Simulation summary

a-InGaZnO4 obtained at a quenching rate of 3 K ps⁻¹, O atom (bonded to 2 In and 1 Ga; 3.03 Å from the defect) at interstitial H (charge +1; as a hydroxyl; nearest metals In at 2.5 Å, In at 2.7 Å, In at 2.7 Å, Zn at 2.7 Å and Ga at 2.7 Å) by DFT (r2SCAN) (remark: such values missed their lab check; a learned potential made the glass) -> electric quadrupole coupling constant C_Q of the O-17 nucleus 5.71 MHz, electric-field-gradient (EFG) asymmetry η 0.51
α-cristobalite SiO2(101) with 4.9 single silanols per nm², C atom (in C9H16HfN2; bonded to 2 H and N) of the adsorbed product of the step O-Hf(C5H5)(NMe2)2* + H → O-Hf(C5H5)(NMe2)(NMeCH2)* + H2 (earlier: HfCp(NMe2)3 binds at O-H and loses NMe2 as HNMe2), coverage 0.61 per nm² by r²SCAN ΔSCF on r²SCAN+rVV10 geometries (remark: its lab check passed, but had no case like this; the product may have lower forms; about the mean of a spin-split line) -> C 1s binding energy (referenced to the vacuum level of the adsorbate-free surface, calibrated to one measured line) 290.04 eV
bare monoclinic HfO2(-111), surface Hf atom (bonded to 6 O, and to O of the adsorbate; 0.8 Å below the adsorbate-free surface's top heavy atom; one of 2 alike) beside reacted hexafluoroacetylacetone (enol) (split into C5HF6O2 (on Hf) and H (on O)), coverage 0.76 per nm² by r²SCAN ΔSCF on r²SCAN+rVV10 geometries (remark: its lab check passed, but had no case like this; its calibration, in a metal, may not carry over; other products may be lower; less sure for a transition metal in a compound) -> Hf 4f7/2 binding energy (referenced to the vacuum level of the adsorbate-free surface, calibrated to one measured line) 21.42 eV